First-principles data

When the etch step (*Ge)SiBr3 + HCl(g) → *GeH + SiBr3Cl(g) (HCl breaking the last Si-Ge back bond) on Ge(111), with one H on each top Ge atom (1.25 nm² cell) is calculated with r²SCAN+rVV10, the Si-Cl distance at the transition state (a bond that the reaction forms) is 2.71 Å, the Ge-H distance at the transition state (a bond that the reaction forms) is 1.96 Å, the scissile Cl–H bond length in the transition structure is 1.77 Å, the scissile Si–Ge bond length in the transition structure is 2.91 Å and the lower limit for the imaginary reaction-coordinate frequency of the activated complex is 812 cm^-1. When the etch step (*Si)3SiBr + HCl(g) → (*Si)2SiBrCl + *SiH (HCl breaking the Si-Si back bond) on Si(111), with one Br on each top Si atom (1.15 nm² cell) is calculated with r²SCAN+rVV10, the Si-Cl distance at the transition state (a bond that the reaction forms) is 2.93 Å, the Si-H distance at the transition state (a bond that the reaction forms) is 1.69 Å, the scissile Cl–H bond length in the transition structure is 1.91 Å, the scissile Si–Si bond length in the transition-state geometry is 2.65 Å and the lower limit for the imaginary reaction-coordinate frequency of the activated complex is 418 cm^-1.